[DFT-r2SCAN] NbWTi2O8 [Cmm2], neutral H interstitial, 24-atom cell: density of electronic states g(E) within roughly 0.4 eV on either side of the Fermi level = 0.449 states/eV per atom
[DFT-HSE06] V8Cr3W [C2/m]: cell volume per atom = 12.8 Å^3/atom
[DFT-r2SCAN] Cd2Zn4SeTe5 [P3m1, No. 156]: a = 4.366 Å, c-axis length = 21.59 Å
[DSH] SrTa4O11 [P6322, No. 182], point defect Sb_Ta (site 1 of 2), site fraction 1/8: calculated maximum gap around the Fermi energy = 6.217 eV, calculated gap between the highest occupied and lowest unoccupied levels = 6.217 eV